Simulation summary

We ran HSE03 on the point defect Mg_Ca (15-fold site) in Ca₂Ni₁₂P₇ [P6̄] (1 of 4 replaced) and found that its density of states within about 0.4 eV of the Fermi level is 0.413 states/eV per atom.
We ran r²SCAN on Hf₃Si₂ [P4/mbm] and found that its density of states within about 0.4 eV of the Fermi level is 0.621 states/eV per atom.
When ordered HfS₀.₅Te₁.₅ [C2/m] is calculated with r²SCAN-L, the density of states within about 0.4 eV of the Fermi level is 0.182 states/eV per atom.
We ran PBEsol on the point defect Alᵢ× in La₂Rh₄AlGe₃ [P4̄m2] (30-site supercell) and found that its density of states within about 0.4 eV of the Fermi level is 0.529 states/eV per atom.
We ran HSE06 on ordered Ba₀.₅Sr₀.₅ZnSn [P3̄m1] and found that its density of states within about 0.4 eV of the Fermi level is 0.199 states/eV per atom.
When the point defect Ag_Pd× in Pd₃Au₃Ag [P6₃/m] (28-site supercell) is calculated with r²SCAN (remark: doubtful: the average over energy may be far from the value at the Fermi level itself, and can even change the other way), the density of states within about 0.4 eV of the Fermi level is 0.485 states/eV per atom.
We ran PBEsol on Ru₆CuRhAl₁₆ [C2/m] and found that its density of states within about 0.4 eV of the Fermi level is 0.265 states/eV per atom and its energy of mixing from Ru3CuAl8 and Ru3RhAl8 in the Immm structure is -3.602 meV/atom.
When the point defect Laᵢ× in CaLa₂Te₃ [P3̄m1] (24-site supercell) is calculated with HSE06, the density of states within about 0.4 eV of the Fermi level is 0.449 states/eV per atom.
We ran TM on Mg₄Rh₂Ag₃ [P3̄m1] and found that its density of states within about 0.4 eV of the Fermi level is 0.311 states/eV per atom.
When vanadium incorporated on the W sublattice in SrWGaO₅ [C2/c] (1 of 4 replaced) is calculated with r²SCAN (remark: doubtful), the density of states within about 0.4 eV of the Fermi level is 0.164 states/eV per atom, the spin polarisation near the Fermi level is 48.33 % and the net spin moment of the cell is 2.998 μB.
We ran r²SCAN+rVV10 on the point defect Ga_Sc× in Sc₃FeGa₃Sn₂ [P6̄2m] (27-site supercell) and found that its density of states within about 0.4 eV of the Fermi level is 0.327 states/eV per atom.
We ran HSE06 on ordered Ta₀.₅Nb₀.₅W₂Mo [P4̄m2] and found that its density of states within about 0.4 eV of the Fermi level is 0.345 states/eV per atom, its shear modulus (Hill average) is 125.3 GPa, its Young's modulus (Hill average) is 328.1 GPa, its elastic constant C11 is 440.8 GPa, its elastic constant C12 is 235.4 GPa and its elastic constant C13 is 181.1 GPa.